Calculated properties

We ran HSE06//r2SCAN+rVV10 on the removal of one surface atom as SiS(g) on 14.9 S/nm² adsorbed on the initially bare 4H-SiC (112̄0) surface (1.07 nm² surface cell) (remark: not checked against measurements; a rebuilt layer, which a real surface needn't reach; an upper bound) and found that its lowest-energy removal cost among the sites examined, any ligands taken off the surface is 4.57 eV. We ran r2SCAN+rVV10 on the removal of one surface atom as GaCl3(g) on GaN(101̄0) surface carrying 6.1 adsorbed chlorine atoms per nm², with no adsorbates beforehand (0.99 nm² surface cell) (remark: not checked against measurements; a rebuilt layer, which a real surface needn't reach; an upper bound) and found that its lowest-energy removal cost among the sites examined, any ligands taken off the surface is 3.42 eV. When the removal of one surface atom as GaCl(g) on HCl-adsorbed GaAs(110) (surface density 0.7 HCl nm⁻², no preadsorbed species) (1.35 nm² surface cell) is calculated with r2SCAN+rVV10 (remark: not checked against measurements; an upper bound), the lowest-energy removal cost among the sites examined, any ligands taken off the surface is 2.87 eV. We ran RPBE//r2SCAN+rVV10 on the removal of one surface atom as SiF2(g) on Si(111), with one OH on each top Si atom, after replacing 7.8 OH per nm² by F (1.15 nm² cell) (remark: not checked against measurements; an upper bound) and found that its lowest-energy removal cost among the sites examined, any ligands taken off the surface is 3.92 eV. We ran RPBE//r2SCAN+rVV10 on the removal of one surface atom as IrF6(g) on Ir(111) carrying 0.25 ML fcc-site O in a (2×2) overlayer, with 23.6 F atoms per nm² adsorbed (1.02 nm² surface cell) (remark: not checked against measurements; a rebuilt layer, which a real surface needn't reach; an upper bound) and found that its lowest-energy removal cost among the sites examined, any ligands taken off the surface is -0.38 eV. When the removal of one surface atom as CBr(g) on diamond(100)-(2×1), with one H on each dimer atom, after replacing 7.9 H per nm² by Br (1.01 nm² surface cell) is calculated with RPBE//r2SCAN+rVV10 (remark: not checked against measurements; an upper bound), the lowest-energy removal cost among the sites examined, any ligands taken off the surface is 7.51 eV. We ran RPBE//r2SCAN+rVV10 on the removal of one surface atom as Rh(g) on clean Rh(111) surface after uptake of 1.3 O atoms/nm² (0.75 nm² surface cell) (remark: not checked against measurements; an upper bound; its electronic state is in doubt; r2SCAN+rVV10's magnetism here may be an artefact) and found that its lowest-energy removal cost among the sites examined, any ligands taken off the surface is 6.17 eV. We ran r2SCAN+rVV10 on the removal of one surface atom as Ru(g) on clean Ru(0001) surface after uptake of 4.0 I atoms/nm² (0.76 nm² surface cell) (remark: not checked against measurements; an upper bound) and found that its lowest-energy removal cost among the sites examined, any ligands taken off the surface is 8.28 eV.